Calculated properties

Compound; Symmetry; System; Method; Remark; Isotropic ²⁹Si hyperfine coupling a [MHz]; Axial ²⁹Si hyperfine coupling b (A∥ = a + 2b) [MHz]
3C-SiC; F-43m; Mo on Si's site, 3C polytype, charge +1, spin 1/2, about D2d symmetry, nucleus: Si with 4 C at 1.88 to 1.89 Å, 6.18 Å from the atom with the most spin, mean of 8 alike; PBEsol on HSE06 geometries; the isotropic part lacks core polarization; -2.26; -0.18
diamond cubic Si; Fd-3m; Ga on Si's site next to interstitial Co, charge 0, spin 1, about C3v symmetry, nucleus: Si with 3 Si at 2.35 to 2.36 Å, 1 Ga at 2.45 Å and 1 Co at 2.72 Å, 2.72 Å from the atom with the most spin, mean of 3 alike; PBEsol on HSE06 geometries; the isotropic part lacks core polarization; -18.3; -2.96